First-principles data

At the PBE0-D3(BJ)//ωB97X-D3(BJ) level, the product complex of the gas-phase reaction Si(CH3)2(N(CH3)2)2 + Si(NH2)(OSiH3)3 → Si(CH3)2(N(CH3)2)(NHSi(OSiH3)3) + HN(CH3)2 (singlet; second reactant: a molecular model of an amino group on oxide; surface modeled: silicon oxynitride) (remark: not checked against measurements) shows an enthalpy at 298 K relative to the separated reactants of -63.8 kJ/mol. At the ωB97M-V//ωB97X-D3(BJ) level, the reactant complex of the gas-phase oxidative addition Ir(Me-amd)(CO)2 + HCl → IrH(Me-amd)Cl(CO)2 (singlet; Me-amd: N,N'-dimethylacetamidinate) (remark: not checked against measurements) shows an enthalpy at 298 K relative to the separated reactants of -30.3 kJ/mol. According to PW6B95-D3(BJ)//ωB97X-D3(BJ), the reactant complex of the gas-phase abstraction Ru(EtCp)2 + H → Ru(cyclo[C(CHCH3)CHCHCHCH])(EtCp) + H2 (in the doublet electronic state) (remark: not checked against measurements) has an enthalpy at 298 K relative to the separated reactants of -1.3 kJ/mol. At the PW6B95-D3(BJ)//ωB97X-D3(BJ) level, the reactant complex of the gas-phase oxidative addition Ir(EtCp) + NH3 → IrH(EtCp)(NH2) (triplet multiplicity) (remark: not checked against measurements; strong spin-orbit coupling is left out) shows an enthalpy at 298 K relative to the separated reactants of -149.1 kJ/mol. According to PW6B95-D3(BJ)//ωB97X-D3(BJ), the product-side complex on the gas-phase ligand-exchange pathway from NbF5 + AlH3 to NbHF4 + AlH2F (spin multiplicity 1) (remark: not checked against measurements) has an enthalpy at 298 K relative to the separated reactants of -149.6 kJ/mol. According to PW6B95-D3(BJ)//ωB97X-D3(BJ), an intermediate of the gas-phase silylation Ir(Me-amd)(CO)2 + SiH4 → Ir(SiH3)(CO)2 + HMe-amd (singlet, whose only reacting bonds are the old Ir-N and the new Ir-Si; HMe-amd: N,N'-dimethylacetamidine, Me-amd: N,N'-dimethylacetamidinate) (remark: not checked against measurements) has an enthalpy at 298 K relative to the separated reactants of -40.5 kJ/mol. At the PW6B95-D3(BJ)//ωB97X-D3(BJ) level, the reactant complex of the gas-phase abstraction Cu(dmap)2 + H → Cu(CH3N(CH2)CH2CH(CH3)O)(dmap) + H2 (singlet; dmap: 1-dimethylamino-2-propoxide) (remark: not checked against measurements) shows an enthalpy at 298 K relative to the separated reactants of -69.8 kJ/mol. According to PW6B95-D3(BJ)//ωB97X-D3(BJ) (ωB97X-V for some structures), the reactant complex of the gas-phase oxidative addition Ru(C6H6) + CH3OH → RuH(C6H6)(CH3O) (triplet) (remark: not checked against measurements) has an enthalpy at 298 K relative to the separated reactants of -52.6 kJ/mol. According to PBE0-D3(BJ)//ωB97X-D3(BJ), the reactant complex of the gas-phase reaction Al(CH3)3 + Si(OH)(OSiH3)3 → Al(OSi(OSiH3)3)(CH3)2 + CH4 (singlet; second reactant: a molecular model of a lone silanol; surface modeled: silica) (remark: not checked against measurements) has an enthalpy at 298 K relative to the separated reactants of -74.4 kJ/mol. According to PBE0-D3(BJ)//ωB97X-D3(BJ), the product complex of the gas-phase ligand exchange Nb((CH3)3CN)(N(CH3)2)3 + SiH2Cl2 → Nb((CH3)3CN)(N(CH3)2)2Cl + SiH2ClN(CH3)2 (spin multiplicity 1) (remark: not checked against measurements) has an enthalpy at 298 K relative to the separated reactants of -140.9 kJ/mol. According to r2SCAN-D4//ωB97X-D3(BJ), the product complex for the gas-phase protonolysis reaction Ir(CH2CHCH2)(CO)3 + N2H4 → Ir(NH2NH)(CO)3 + CH3CHCH2 (spin multiplicity 1) (remark: not checked against measurements) has an enthalpy at 298 K relative to the separated reactants of -10.9 kJ/mol. According to PBE0-D3(BJ)//ωB97X-D3(BJ), the reactant complex of the gas-phase oxidative addition Ir(EtCp) + SiH2Cl2 → IrH(SiHCl2)(EtCp) (triplet multiplicity) (remark: not checked against measurements; strong spin-orbit coupling is left out) has an enthalpy at 298 K relative to the separated reactants of -120.1 kJ/mol. According to PBE0-D3(BJ)//ωB97X-D3(BJ), an intermediate of the gas-phase ligand exchange Al(CH3CH(CH3)O)(CH3)2 + BH3 → AlH(CH3)2 + BH2OCH(CH3)2 (singlet, with both the old and the new bonds) (remark: not checked against measurements) has an enthalpy at 298 K relative to the separated reactants of -165.2 kJ/mol. At the r2SCAN-D4//ωB97X-D3(BJ) level, the product complex of the gas-phase protolysis Rh(EtCp)(CO)2 + HI → RhI(CO)2 + EtCpH (singlet; EtCpH: 1-ethylcyclopentadiene) (remark: not checked against measurements) shows an enthalpy at 298 K relative to the separated reactants of -53.6 kJ/mol. According to PW6B95-D3(BJ)//ωB97X-D3(BJ), the reactant complex of the gas-phase abstraction Ru(cymene)(chd) + H → Ru(cyclo[C(CH(CH3)2)CHCHC(CH2)CHCH])(chd) + H2 (doublet; chd: 1,3-cyclohexadiene, cymene: p-cymene) (remark: not checked against measurements) has an enthalpy at 298 K relative to the separated reactants of -1.1 kJ/mol. According to r2SCAN-D4//ωB97X-D3(BJ), the encounter complex for gas-phase conversion of Ta(CH3)3Cl2 and Si2H6 into TaH(CH3)3Cl and SiH3SiH2Cl by ligand exchange (spin multiplicity 1) (remark: not checked against measurements) has an enthalpy at 298 K relative to the separated reactants of -5.3 kJ/mol. At the PW6B95-D3(BJ)//ωB97X-D3(BJ) level, the reactant complex of the gas-phase ligand exchange ScCp3 + Al(CH3)3 → Sc(CH3)Cp2 + Al(CH3)2Cp (spin multiplicity 1) (remark: not checked against measurements) shows an enthalpy at 298 K relative to the separated reactants of -40.3 kJ/mol. According to ωB97M-V//ωB97X-D3(BJ), the product-side complex on the gas-phase ligand-exchange pathway from In(CH3)3 + Al(C2H5)3 to In(C2H5)(CH3)2 + Al(C2H5)2(CH3) (spin multiplicity 1) (remark: not checked against measurements) has an enthalpy at 298 K relative to the separated reactants of -66.5 kJ/mol. According to r2SCAN-D4//ωB97X-D3(BJ), the reactant complex of the gas-phase insertion WH2Cp2 + SiCl2 → WH(SiHCl2)Cp2 (spin multiplicity 1) (remark: not checked against measurements) has an enthalpy at 298 K relative to the separated reactants of -71.8 kJ/mol. According to PW6B95-D3(BJ)//ωB97X-D3(BJ), the reactant complex of the gas-phase reaction Mo(N(CH3)2)4 + HOSiH2OSiH2OH → Mo(OSiH2OSiH2OH)(N(CH3)2)3 + HN(CH3)2 (singlet; second reactant: a molecular model of a pair of neighbouring silanols; surface modeled: silica) (remark: not checked against measurements) has an enthalpy at 298 K relative to the separated reactants of -55.4 kJ/mol. At the PW6B95-D3(BJ)//ωB97X-D3(BJ) level, the reactant complex of the gas-phase oxidative addition Ru(chd)(CO)2 + HCl → RuH(chd)Cl(CO)2 (singlet; chd: 1,3-cyclohexadiene) (remark: not checked against measurements) shows an enthalpy at 298 K relative to the separated reactants of -33.6 kJ/mol. According to PBE0-D3(BJ)//ωB97X-D3(BJ), the product complex of the gas-phase reaction HfCp2Cl2 + Si(NH2)3 → HfCp2Cl + SiCl(NH2)3 (doublet; second reactant: a molecular model of a K centre, which is a threefold Si with an unpaired electron; surface modeled: silicon nitride) (remark: not checked against measurements; strong spin-orbit coupling is left out) has an enthalpy at 298 K relative to the separated reactants of -100.8 kJ/mol. According to r2SCAN-D4//ωB97X-D3(BJ), the VCl3···SiH3Cl product complex formed by gas-phase abstraction from VCl4 by SiH3 (triplet multiplicity) (remark: not checked against measurements) has an enthalpy at 298 K relative to the separated reactants of -183.2 kJ/mol. According to ωB97M-V//ωB97X-D3(BJ), an intermediate of the gas-phase protolysis PtCl2(CO)2 + CH3CH(CH3)OH → Pt(CH3CH(CH3)O)Cl(CO)2 + HCl (multiplicity = 1, with the newly formed Pt-O bond, the pre-existing H-O bond and no other reacting bond) (remark: not checked against measurements) has an enthalpy at 298 K relative to the separated reactants of 60.3 kJ/mol.